Calculated properties

| compound | system | functional | remark | log10 of the equilibrium fractional coverage by the intact molecule, ignoring reactions (250 °C) |
|---|---|---|---|---|
| hydroxylated monoclinic HfO2(-111), with 2.3 terminal OH and 2.3 bridging OH per nm² | bis(cyclopentadienyl)ruthenium adsorbed, 1.31 nm² cell, gas at 10 Pa | transition-state theory on optB88-vdW//r²SCAN+rVV10 | not checked against measurements; the reference surface relaxed to a lower form | -5.2 |
| TiC(100) (clean surface) | tetrakis(ethylmethylamido)hafnium adsorbed, 1.21 nm² cell, gas at 10 Pa | transition-state theory on optB88-vdW//r²SCAN+rVV10 | not checked against measurements; crowded by its periodic images | 0.0 |
| O-terminated TiN(111) (a complete O layer on the sites of the next N layer, H on a third of the O) carrying the product of O-H* + MoO2Br2 → O-MoO2Br* + HBr | H2 adsorbed, 0.93 nm² cell, gas at 10 Pa | transition-state theory on optB88-vdW//r²SCAN+rVV10 | not checked against measurements; the reference surface relaxed to a lower form | -6.7 |
| clean copper (111) surface | (cyclopentadienyl)trimethoxohafnium adsorbed on a full inhibitor layer of acetic acid (bound by AcOH → C2H3O2* + ½ H2; 6.7 per nm²), 1.48 nm² cell, gas at 10 Pa | transition-state theory on r²SCAN+rVV10 | not checked against measurements; with estimated vibrations | -10.5 |